DFT results

Task: estimate the LDA result for ZnCd2Al2Se6 in P1 (remark: doubtful: it includes the strain energy of another functional's geometry).
Answer: ΔE$_{mix}$ vs. R3 Zn$_{3}$Al$_{2}$Se$_{6}$ and R3 Cd$_{3}$Al$_{2}$Se$_{6}$ 1.369 meV/atom